compound & case & method & remark & thermodynamic threshold energy at 0 K [eV] \\
\hline
gas-phase dissociative ionization e⁻ + TiCl3(acac) → TiCl2(acac) + Cl⁺ + 2 e⁻ & acac: acetylacetonato & B2GP-PLYP-D3(BJ)//ωB97X-D3(BJ) & not checked against measurements & 16.14 \\
the gas-phase dissociative electron attachment e⁻ + InMe2(OPh) → InMe2 + OPh⁻ & - & B2GP-PLYP-D3(BJ)//ωB97X-D3(BJ) & not checked against measurements & 0.70 \\
gas-phase dissociative electron attachment e⁻ + SiEtF3 → SiF3 + C2H5⁻ & - & r2SCAN-D4//ωB97X-D3(BJ) & not checked against measurements & 4.27 \\
the gas-phase dissociative ionization e⁻ + ScCl3(NCMe) → ScCl2(NCMe) + Cl⁺ + 2 e⁻ & NCMe: acetonitrile & ωB97M-V//ωB97X-D3(BJ) & not checked against measurements & 17.99 \\
the gas-phase dissociative ionization e⁻ + Hmmp → CH3OCH2C(CH3)2⁺ + OH + 2 e⁻ & parent molecule: 1-methoxy-2-methyl-2-propanol & CCSD(T)//ωB97X-D3(BJ) & - & 10.89 \\
gas-phase dissociative ionization e⁻ + ScCl3(OMe2) → ScCl3⁺ + Me2O + 2 e⁻ & - & r2SCAN-D4//ωB97X-D3(BJ) & not checked against measurements & 12.12 \\
gas-phase ion-pair formation e⁻ + Ga(vinyl)3 → Ga(vinyl)2⁺ + C2H3⁻ + e⁻ & - & ωB97M-V//ωB97X-D3(BJ) & not checked against measurements & 8.94 \\
gas-phase ion-pair formation e⁻ + AgCl(CNMe) → Ag(CNMe)⁺ + Cl⁻ + e⁻ & CNMe: methyl isocyanide & PBE0-D3(BJ)//ωB97X-D3(BJ) & not checked against measurements & 6.46 \\
gas-phase dissociative ionization e⁻ + Se(NH2)(OiPr) → Se(OiPr)⁺ + NH2 + 2 e⁻ & - & ωB97M-V//ωB97X-D3(BJ) & not checked against measurements & 10.94 \\
the gas-phase dissociative electron attachment e⁻ + SiBr2I2 → SiBrI2⁻ + Br & - & CCSD(T)//ωB97X-D3(BJ) & not checked against measurements & 0.39 \\
gas-phase ion-pair formation e⁻ + phenol → Ph⁺ + OH⁻ + e⁻ & - & B2GP-PLYP-D3(BJ)//ωB97X-D3(BJ) & not checked against measurements & 11.13 \\
the gas-phase dissociative electron attachment e⁻ + SiFClI2 → SiClI2⁻ + F & - & r2SCAN-D4//ωB97X-D3(BJ) & not checked against measurements & 3.16 \\
the gas-phase dissociative electron attachment e⁻ + SiCpF → SiCp + F⁻ & - & PBE0-D3(BJ)//ωB97X-D3(BJ) & not checked against measurements & 2.88 \\
reaction Re(OH)$_2$(g) + e⁻ → Re(OH)(g) + OH⁺(g) + 2e⁻ & - & CCSD(T)//ωB97X-D3(BJ) & not checked against measurements; a ground state's spin is unsure & 17.42 \\
gas-phase electron-impact dissociative ionization SH + e⁻ → H⁺ + S + 2e⁻ & - & r2SCAN-D4//ωB97X-D3(BJ) & not checked against measurements & 17.28 \\
electron-impact cracking of WO(NH$_2$) gas to W(NH$_2$)⁺ + O + 2e⁻ & - & CCSD(T)//ωB97X-D3(BJ) & not checked against measurements & 14.26 \\